With r2SCAN, of the electrons alone, at long wavelengths, we obtain for Na$_{2}$CuAs (Cmcm) a n$_{max}$ − n$_{min}$ of 1.107 and a refractive index n of 3.072.
Calculations on Rb3AsO4 (Pnma) with r2SCAN, of the electrons alone, at long wavelengths yield a n$_{max}$ − n$_{min}$ of 0.001 and a refractive index n of 1.593.
Calculations on NaAlS2 (I4/mcm) with r2SCAN, of the electrons alone, at long wavelengths yield a n$_{max}$ − n$_{min}$ of 0.142 and a refractive index n of 2.077.
Calculations on AgScSe$_{2}$ (P$\bar{3}$m1) with r2SCAN, of the electrons alone, at long wavelengths yield a n$_{max}$ − n$_{min}$ of 0.035 and a refractive index n of 3.236.
Calculations on ordered TlI$_{1.5}$Br$_{0.5}$ (C2/m) with r2SCAN, of the electrons alone, at long wavelengths yield a n$_{max}$ − n$_{min}$ of 0.926 and a refractive index n of 2.565.
Calculations on cubic CaZrF$_{6}$ with r2SCAN, of the electrons alone, at long wavelengths yield a n$_{max}$ − n$_{min}$ of 0.000 and a refractive index n of 1.379.
Calculations on MoO2Cl2·H2O (Pmn21) with r2SCAN, of the electrons alone, at long wavelengths yield a n$_{max}$ − n$_{min}$ of 0.293 and a refractive index n of 1.889.
Calculations on TlLuSe$_{2}$ (R$\bar{3}$m) with r2SCAN, of the electrons alone, at long wavelengths yield a n$_{max}$ − n$_{min}$ of 0.157 and a refractive index n of 2.750.
Calculations on CaB$_{2}$S$_{4}$ (R$\bar{3}$) with HSE06, of the electrons alone, at long wavelengths yield a n$_{max}$ − n$_{min}$ of 0.395 and a refractive index n of 2.067.
With HSE06, of the electrons alone, at long wavelengths, we obtain for Pb5Ta4O15 (C2) a n$_{max}$ − n$_{min}$ of 0.098 and a refractive index n of 2.291.
With r2SCAN, of the electrons alone, at long wavelengths, we obtain for BaHPO$_{3}$ (R3m) a n$_{max}$ − n$_{min}$ of 0.034 and a refractive index n of 1.696.
With HSE06, of the electrons alone, at long wavelengths, we obtain for LaMoBO$_{6}$ (P2$_{1}$) a n$_{max}$ − n$_{min}$ of 0.039 and a refractive index n of 1.908.
With r2SCAN, of the electrons alone, at long wavelengths, we obtain for K$_{3}$TcO$_{2}$(CN)$_{4}$ (P$\bar{1}$) a n$_{max}$ − n$_{min}$ of 0.097 and a refractive index n of 1.592.
Calculations on Mg$_{3}$P$_{2}$ (P$\bar{3}$m1) with r2SCAN, of the electrons alone, at long wavelengths yield a n$_{max}$ − n$_{min}$ of 0.132 and a refractive index n of 2.798.
Calculations on Li$_{2}$Si$_{3}$O$_{7}$ (Cmc2$_{1}$) with r2SCAN, of the electrons alone, at long wavelengths yield a n$_{max}$ − n$_{min}$ of 0.025 and a refractive index n of 1.555.
With r2SCAN, of the electrons alone, at long wavelengths, we obtain for LiBiCl$_{4}$ (P2$_{1}$/c) a n$_{max}$ − n$_{min}$ of 0.078 and a refractive index n of 1.978.
Calculations on Na2O2 (Pa-3) with r2SCAN, of the electrons alone, at long wavelengths yield a n$_{max}$ − n$_{min}$ of 0.000 and a refractive index n of 1.511.
Calculations on Li2SiS3 (Cmc21) with r2SCAN, of the electrons alone, at long wavelengths yield a n$_{max}$ − n$_{min}$ of 0.094 and a refractive index n of 2.023.
With r2SCAN, of the electrons alone, at long wavelengths, we obtain for NaLi3I4 (Pmn21) a n$_{max}$ − n$_{min}$ of 0.011 and a refractive index n of 1.708.
Calculations on ordered K$_{1.5}$Na$_{0.5}$PO$_{3}$F (P$\bar{3}$m1) with HSE06, of the electrons alone, at long wavelengths yield a n$_{max}$ − n$_{min}$ of 0.021 and a refractive index n of 1.454.
With HSE06, of the electrons alone, at long wavelengths, we obtain for Ca$_{2}$(CN$_{2}$)F$_{2}$ (C2/m) a n$_{max}$ − n$_{min}$ of 0.243 and a refractive index n of 1.556.
Calculations on CsHgScS$_{3}$ (Cmcm) with r2SCAN, of the electrons alone, at long wavelengths yield a n$_{max}$ − n$_{min}$ of 0.525 and a refractive index n of 2.347.
With r2SCAN, of the electrons alone, we obtain for TlCa2SbTe4 (Cmmm) a n$_{max}$ − n$_{min}$ of 0.291 and a refractive index n of 4.134.
As measured, SnO (P4/nmm) has a refractive index of 2.78 (at 589 nm). Calculations on SnO (Pmc21) with r2SCAN, of the electrons alone yield a n$_{max}$ − n$_{min}$ of 0.269 and a refractive index n of 2.635.